[DFT-HSE06] anti-Ruddlesden-Popper Sr4P2O (I4/mmm): calculated E_gap = 1.92 eV
[DFT-HSE06] HfZrO4 (P21/c): calculated E_gap = 5.37 eV
[DFT-HSE06] AgMg2AlSe4 (I-42m): calculated E_gap = 2.86 eV
[GW (G₀W₀@r²SCAN)] NaBiHf2O6 (Pmn2_1): calculated E_gap = 4.90 eV
[r²SCAN+rVV10] HfSbTe (Immm): calculated E_gap = 0.00 eV
[DFT-HSE06] Ag3SbO4 (P4_122): calculated E_gap = 1.04 eV
[DFT-HSE06] In2BiP (I-42d) (remark: without spin-orbit coupling): calculated E_gap = 0.00 eV
[DFT-PBEsol] DyAgSn (P6_3mc) (remark: 4f levels left out): calculated E_gap = 0.00 eV
[DFT-r2SCAN] Bi5Fe2O12 (C2/m): calculated E_gap = 0.00 eV
[DFT-r2SCAN] Fe3Ir8 (C2/m): calculated E_gap = 0.00 eV
[DFT-HSE06] Mg4ZnO5 (C2/m): calculated E_gap = 5.41 eV
[DFT-HSE06] tetraboron carbide (B4C) (Cm): calculated E_gap = 3.79 eV [measured: B4C (rhombohedral, R-3m): band gap 2.1 eV (298 K, listed as direct)]
[DFT-r2SCAN] PaPt2Al (P63/mmc): calculated E_gap = 0.00 eV
[DFT-HSE06] CsHS2O7 (P-1): calculated E_gap = 7.61 eV
[DFT-HSE06] sulvanite copper niobium sulfide (P-43m): calculated E_gap = 2.61 eV
[DFT-HSE06] Mg2TeO5 (C2/c): calculated E_gap = 4.40 eV